HSE06 (partly with r2SCAN force constants) + T-matrix and Boltzmann transport predicts that La replacing In in indium gallium zinc oxide (space group R3m, no. 160) (ordered model, neutral, 1e20 defects/cm³, 300 K, relaxation-time approximation) (remark: the same calculation in r2SCAN missed its lab check; the real, disordered material conducts heat much less well) has a phonon mean free path (MFP) at which cumulative κ reaches 50% of the total of 160 nm.